Simulation summary

Within MACE-MPA-0 (machine-learned potential), MgCdZn2O4 (space group Pm) is found to have a ΔEf of -1.72 eV/atom.

Within LDA, LaY (space group R3m) ((0001) biaxial strain, ε∥ = -1.5%, ε⊥ = 0) is found to have a density of states within about 0.2 eV of the Fermi energy of 1.335 states/eV per atom, a strain-induced change in total energy of 4.154 meV/atom and an average in-plane normal stress (+ tensile, − compressive) of -1.475 GPa.